Simulation summary

[r²SCAN with semicore states] InGaZnO4 in a low-density amorphous state at 5.53 g/cm³, O atom (bonded to 1 Ga and 3 Zn at 1.83 to 2.23 Å), defect-free, melt-quenched sample 5 (remark: such values missed their lab check; a learned potential made the glass): quadrupole coupling C_Q of ¹⁷O = -2.40 MHz